{"formula": "gas-phase conversion of Hf(NH₂)₂Cl₂ to Hf(NH₂)₃Cl via protonolysis by NH₃ with release of HCl", "xc": "r²SCAN-D4//ωB97X-D3(BJ)", "remark": "the same calculation in ωB97M-V missed its lab check on transition metals' reaction enthalpies", "298 K reaction enthalpy [kJ mol⁻¹]": 96.0}
{"formula": "gas-phase ligand exchange between TiBr₄ and TiCl₄ to form TiBr₃Cl and TiBrCl₃", "xc": "PBE0-D3(BJ)//ωB97X-D3(BJ)", "remark": "not checked against measurements", "298 K reaction enthalpy [kJ mol⁻¹]": 0.2}
{"formula": "gas-phase reaction Ru(C2H5)Cp(CO)2 + Si(NH2)(OSiH3)3 → Ru(NH2)Cp(CO)2 + Si(OSiH3)3(CH2CH3)", "case": "second reactant: a molecular model of an amino group on oxide; surface modeled: silicon oxynitride", "xc": "PW6B95-D3(BJ)//ωB97X-D3(BJ)", "remark": "not checked against measurements", "298 K reaction enthalpy [kJ mol⁻¹]": 88.6}
{"formula": "gas-phase ligand exchange between SiHCl(CH₃)₂ and AlH₃ to form SiH₂ClCH₃ and AlH₂(CH₃)", "xc": "CCSD(T)//ωB97X-D3(BJ)", "remark": "not checked against measurements", "298 K reaction enthalpy [kJ mol⁻¹]": 7.8}
{"formula": "the gas-phase ligand exchange Cu(P(CH3)3)(acac) + AlCl3 → Cu(P(CH3)3)Cl + Al(acac)Cl2", "case": "acac: acetylacetonate", "xc": "ωB97M-V//ωB97X-D3(BJ)", "remark": "not checked against measurements", "298 K reaction enthalpy [kJ mol⁻¹]": -184.0, "Gibbs free energy of the products relative to the reactants at 100 °C and 1 bar [kJ mol⁻¹]": -176.2, "Gibbs free energy of the products relative to the reactants at 200 °C and 1 bar [kJ mol⁻¹]": -174.2, "Gibbs free energy of the products relative to the reactants at 300 °C and 1 bar [kJ mol⁻¹]": -172.1, "Gibbs free energy of the products relative to the reactants at 400 °C and 1 bar [kJ mol⁻¹]": -170.1}
{"formula": "the gas-phase protolysis WH(O)F3 + H2 → WH2(O)F2 + HF", "xc": "r²SCAN-D4//ωB97X-D3(BJ)", "remark": "the same calculation in ωB97M-V missed its lab check on transition metals' reaction enthalpies", "298 K reaction enthalpy [kJ mol⁻¹]": 126.2}
{"formula": "gas-phase addition W((CH3)3CN)2(N(CH3)2)2 + SiH2Cl2 → W(SiH2ClNC(CH3)3)((CH3)3CN)(N(CH3)2)2Cl", "xc": "PW6B95-D3(BJ)//ωB97X-D3(BJ)", "remark": "not checked against measurements", "298 K reaction enthalpy [kJ mol⁻¹]": -73.6}
{"formula": "gas-phase conversion of Al(CH₃)₂Cl to Al(CH₃)₂(PH₂) via protonolysis by PH₃ with release of HCl", "xc": "r²SCAN-D4//ωB97X-D3(BJ)", "298 K reaction enthalpy [kJ mol⁻¹]": 123.7}
{"formula": "gas-phase conversion of SnCl₄ to SnBrCl₃ via protonolysis by HBr with release of HCl", "xc": "r²SCAN-D4//ωB97X-D3(BJ)", "298 K reaction enthalpy [kJ mol⁻¹]": -13.5}
{"formula": "gas-phase oxidative addition Ir(EtCp) + SiHCl3 → IrH(SiCl3)(EtCp)", "xc": "PW6B95-D3(BJ)//ωB97X-D3(BJ)", "remark": "the same calculation in ωB97M-V missed its lab check on transition metals' reaction enthalpies; strong spin-orbit coupling is left out; an atom bridges the metal and another atom in the product", "298 K reaction enthalpy [kJ mol⁻¹]": -362.4}
{"formula": "abstraction reaction MoO₂Br₂ + GeH₃ → MoO₂Br + GeH₃Br in the gas phase", "xc": "PBE0-D3(BJ)//ωB97X-D3(BJ)", "remark": "the same calculation in ωB97M-V missed its lab check on transition metals' reaction enthalpies", "298 K reaction enthalpy [kJ mol⁻¹]": 3.3}
{"formula": "the gas-phase protolysis NiCp2 + CH3SH → Ni(CH3S)Cp + CpH", "xc": "ωB97M-V//ωB97X-D3(BJ)", "remark": "this method missed its lab check on transition metals' reaction enthalpies", "298 K reaction enthalpy [kJ mol⁻¹]": 68.9, "Gibbs free energy of the products relative to the reactants at 100 °C and 1 bar [kJ mol⁻¹]": 56.1, "Gibbs free energy of the products relative to the reactants at 200 °C and 1 bar [kJ mol⁻¹]": 53.3, "Gibbs free energy of the products relative to the reactants at 300 °C and 1 bar [kJ mol⁻¹]": 50.6, "Gibbs free energy of the products relative to the reactants at 400 °C and 1 bar [kJ mol⁻¹]": 48.0}